Simulation summary

Q: What does transition-state theory on HSE06-D3(BJ)//r2SCAN+rVV10 give for the reaction O-H* + Ge2H6 → O-GeH3* + GeH4 on SiO2 (amorphous, dried, strained exposed Si, 1.4 free OH/nm²) (1.45 nm² slab cell, gas phase at 10 Pa) (remark: r2SCAN+rVV10 missed its lab check on sticking probabilities; one patch of a glass that a learned potential made; the slab has a lower form; with estimated vibrations)?
A: The log10 of the net rate per site in s⁻¹, ignoring competing reactions (150 °C) is -20.3, the log10 of the net rate per site in s⁻¹, ignoring competing reactions (250 °C) is -16.6, the log10 of the net rate per site in s⁻¹, ignoring competing reactions (350 °C) is -14.0 and the log10 of the net rate per site in s⁻¹, ignoring competing reactions (450 °C) is -12.2.